First-principles data

Q: What does rev-vdW-DF2 give for LaYMn2Ru2P4 (C222)?
A: The calculated band gap is 0.0 eV.